Computed values

HISS gives an N vacancy near the interface of Si3N4 on the polar faces of Al0.25Ga0.75N (1.4 Å into the amorphous Si3N4 from interface 2, the N face, (000-1), of Al0.25Ga0.75N against Si3N4, at a site bonded to 3 Si) (remark: one site in one model; a metastable level in HSE06; the same calculation in HSE06 missed its lab check) a (+1/0) charge transition level above the VBM of Al0.25Ga0.75N of 3.90 eV.
DFT (r2SCAN) gives V_O near the Al2O3/Al0.25Ga0.75N(0001) interface (4.7 Å from the N-face Al0.25Ga0.75N (000-1) interface (interface 2) into the amorphous Al2O3, bonded to 3 Al) (remark: one site in one model; the same calculation in HSE06 missed its lab check) a (+1/0) charge transition level above the VBM of Al0.25Ga0.75N of 2.50 eV.